DFT results

Compound & Symmetry & Theory & Result \\
\hline
FeCoBr$_6$ & C2/m, monoclinic & r²SCAN+U+rVV10 shifted to the HSE06 gap & n(589 nm) at 12° from c 2.28; refractive index along the b axis at 589 nm 2.64; n(589 nm) at 12° from the a axis 2.78 \\
AuKS$_3$ & C2/c, monoclinic & r²SCAN+rVV10 & hole effective mass at 3° from the a* axis 0.92 m₀; m$_h$ at 3° to [001] 1.9 m₀; hole effective mass along [010] 5.2 m₀ \\
RuZn$_2$La$_3$Sr$_3$O$_{12}$ & Cm, monoclinic & r²SCAN & magnetic ordering temperature in the mean-field approximation 32 K; paramagnetic Curie temperature θ$_p$ -36 K \\
Ba3Au2Sb2 & C2/m & r²SCAN+rVV10 & resistivity–mean free path product along the worst axis 109 ×10⁻¹⁶ Ω m² \\
Zr3Rh2Au & P4/mmm & r²SCAN & per-atom electron population of the occupied Zr(4d) states 3.0; occupied Zr 4d band center relative to the Fermi level -2.72 eV; per-atom electron population of the occupied Rh(4d) states 8.3; occupied Rh 4d band center relative to the Fermi level -3.27 eV; per-atom electron population of the occupied Au(5d) states 9.5; occupied Au 5d band center relative to the Fermi level -5.25 eV \\
Ga$_2$Zn$_4$Mg$_3$ & C2/m, monoclinic & r²SCAN & C$_{abs}$/V of a small sphere in water (400–700 nm) 7.4 μm²/μm³; C$_{abs}$/V of a small sphere in water (700–1350 nm) 3.5 μm²/μm³ \\
URb$_2$F$_8$ & Imm2, orthorhombic & r²SCAN & U–F nearest-neighbor distance 2.09 Å; Rb–F nearest-neighbor distance 2.73 Å \\
GaTaTiC & P-6m2, hexagonal & r²SCAN & per-atom electron population of the occupied Ti(3d) states 2.8; occupied Ti 3d band center relative to the Fermi level -2.68 eV; per-atom electron population of the occupied Ta(5d) states 3.9; occupied Ta 5d band center relative to the Fermi level -3.39 eV; per-atom electron population of the occupied Ga(4s) states 1.2; occupied Ga 4s band center relative to the Fermi level -6.41 eV \\
NpCdLaO$_6$ & P-31c, trigonal & r²SCAN & per-atom electron population of the occupied La(5d) states 1.0; normalized first moment of the occupied La 5d projected density of states about the VBM -2.43 eV; per-atom electron population of the occupied La(4f) states 0.2; normalized first moment of the occupied La 4f projected density of states about the VBM -1.45 eV; per-atom electron population of the occupied Cd(4d) states 9.9; normalized first moment of the occupied Cd 4d projected density of states about the VBM -6.36 eV \\
GaZrNi$_2$ & P6$_3$/mmc, hexagonal & r²SCAN & wavelength at the reflectance minimum 630 nm; reflectivity at the dip 40 % \\
UFr$_2$Se$_4$ & I4/mmm, tetragonal & r²SCAN+rVV10 & in-plane (ab) electron effective mass 1.8 m₀ \\
MoH$_2$Br$_6$ & P-1, triclinic & r²SCAN+U+rVV10 & convex hull distance ΔE$_{hull}$ 66 meV per atom; D$_{calc}$ 4.11 g cm⁻³ \\